{"compound": "Ni thermal ALD on the Ni(111) surface with alternating Ni(dmap)2 and NH3 pulses, Ni(dmap)2 first", "system": "doses: 10 Pa for 2 s then 100 Pa for 10 s, with 5 s purges, dmap: 1-dimethylamino-2-propoxide", "method": "a mean-field microkinetic model on rev-vdW-DF2 (worse than guessing on published processes)", "remark": "this model missed its lab check; may miss an oxide, with no Hubbard U; the model has no sink for the precursor's carbon, so any that stays limits growth; saturation is unsure, as dense layers rebuild the surface; no growth of Ni, with solid C favoured; that may be false, as this functional puts deposition too far uphill; not yet steady", "net Ni growth per cycle (100 °C) [atoms/nm²]": 0.076}
{"compound": "thermal ALD cycle for NiSi2 on the Si-terminated (111) face of NiSi2 (first half-cycle Ni(Me-amd)2, second half-cycle Si2H6)", "system": "doses: 10 Pa for 2 s then 100 Pa for 10 s, with 5 s purges, Me-amd: N,N'-dimethylacetamidinate", "method": "a mean-field microkinetic model on RPBE//rev-vdW-DF2 (worse than guessing on published processes)", "remark": "this model missed its lab check; growth from the precursor alone may be false; the precursor already loosens a ligand as it lands; the model has no sink for the precursor's carbon, so any that stays limits growth; saturation is unsure, as dense layers rebuild the surface; no growth of NiSi2, with solid C favoured; that may be false, as this functional puts deposition too far uphill", "net Ni growth per cycle (300 °C) [atoms/nm²]": 0.00, "net Si growth per cycle (300 °C) [atoms/nm²]": 0.00}
{"compound": "thermal ALD process Ni(CH2CHCH2)(C5H5) → SiH3N(CH3)2 for NiSi on NiSi(010) with mixed Ni/Si termination, axes b < a < c", "system": "doses: 10 Pa for 2 s then 100 Pa for 10 s, with 5 s purges", "method": "a mean-field microkinetic model on rev-vdW-DF2 (worse than guessing on published processes)", "remark": "this model missed its lab check; growth from the precursor alone may be false; the precursor already loosens a ligand as it lands; the model has no sink for the precursor's carbon, so any that stays limits growth; saturation is unsure, as dense layers rebuild the surface; by-products leave only because the model's crowding weakens their binding; self-limited growth, off the film's composition, with solid SiC favoured; not yet steady", "net Ni growth per cycle (100 °C) [atoms/nm²]": 4.3, "net Si growth per cycle (100 °C) [atoms/nm²]": 8.6}